Simulation summary

1. monoclinic PbGeO₂ (Cm, No. 8), at 2 GPa: LDA V/N 15.3 A^3/atom
2. monoclinic HfSnSe₄ (Cm, No. 8): r2SCAN V/N 29.9 A^3/atom